First-principles data

When the gas-phase conversion of RuOF4 to RuO(CH3O)F3 via protonolysis by CH3OH with release of HF is calculated with PW6B95-D3(BJ)//ωB97X-D3(BJ) (remark: the same calculation in ωB97M-V missed its lab check on activation energies), the ΔH‡(298 K) relative to separated reactants on the singlet surface is -7.1 kJ mol⁻¹.
We ran r2SCAN-D4//ωB97X-D3(BJ) on SiH2F2 + BH3 → SiH3F + BH2F (gas-phase ligand exchange) (remark: not checked against measurements) and found that its ΔH‡(298 K) relative to separated reactants on the singlet surface is 34.6 kJ mol⁻¹.